With MS2, we obtain for ordered MoZr0.5Ti0.5Si2 (Pm, #6) (remark: doubtful: it includes the strain energy of another functional's geometry) an energy of formation of -0.38 eV/atom. With PET-OMat-S (machine-learned potential), we obtain for La2Ag3Al (Fmmm, #69) an energy of formation of -0.34 eV/atom. With MS2, we obtain for KMg4Sb3 (R-3m, #166) an energy of formation of -0.47 eV/atom. Calculations on TiMoPbC (P63mc, #186) with HSE06 yield an energy of formation of -0.32 eV/atom. With HSE06, we obtain for Sc3Sn2N4 (R-3m) an energy of formation of -0.84 eV/atom. Calculations on MgHf3Pt2 (P4/mmm) with r2SCAN yield an energy of formation of -0.65 eV/atom. Calculations on Pd3Ga2 (P-3m1, #164) with PET-MAD-S 1.6 (machine-learned potential) yield an energy of formation of -0.55 eV/atom. With HSE06, we obtain for K2InBr4Cl (I4mm, #107) an energy of formation of -1.49 eV/atom.